* Pt₃Ni (P4/mmm), +0.8% [001] uniaxial strain: GGA-PBEsol volume 14 Å³ per atom
* Y₂CuInO₅ (P3m1): revTPSS (remark: doubtful: it includes the strain energy of another functional's geometry) energy of formation -2.2 eV per atom
* CClN (I4mm), at 1.5 GPa: r2SCANh theoretical smallest direct gap 6.337 eV
* Fe6InSb (P4/mmm), +3.6% biaxial strain in the (001) plane: HSE12 net moment 2.3 μB per atom
* GaAl3BP5 (R3m): r²SCAN lattice constant a 3.746 Å, lattice constant c 46.29 Å, density 2.802 g/cm³, mean distance to the nearest neighbour 2.246 Å, shortest distance from B to its first shell of neighbours 1.971 Å, longest distance from B to its first shell of neighbours 1.971 Å
* Pd₂InPb₃ (Fmm2): HSEsol volume 22 Å³ per atom
* cubic zinc peroxide, -1.5% [111] uniaxial strain: HSE06 volume 10 Å³ per atom
* Y₃TiN (Pm-3m): SevenNet-l3i5 (machine-learned potential) shear modulus (Hill average) 31.09 GPa, Young's modulus (Hill average) 82.86 GPa, elastic constant C11 134.4 GPa, elastic constant C12 56.61 GPa, elastic constant C44 26.74 GPa, Poisson's ratio (Hill average) 0.333